Calculated properties

HSE06 on r2SCAN geometries run on amorphous In-Ga-O with In:Ga = 1:5, metal with a share of the trapped electrons at an O vacancy (charge 0) (remark: such values missed their lab check, which had only other elements; a learned potential made the glass; some sites include a lasting rearrangement of the glass) finished: average absolute ¹¹⁵In quadrupole coupling constant C_Q over 11 sites occupied by In = 312 MHz, minimum magnitude of the ¹¹⁵In quadrupolar coupling constant C_Q over 11 In sites = 201 MHz, maximum magnitude of the ¹¹⁵In quadrupolar coupling constant C_Q over 11 In sites = 419 MHz, spread (1 s.d.) in the absolute value of the nuclear quadrupole coupling constant C_Q of ¹¹⁵In among 11 sites where the atom is indium = 70 MHz, unsigned ¹¹⁵In QCC (C_Q), avg. of the 7 sites with In–O CN of 4 = 312 MHz, unsigned ¹¹⁵In QCC (C_Q), avg. of the 3 sites with In–O CN of 5 = 308 MHz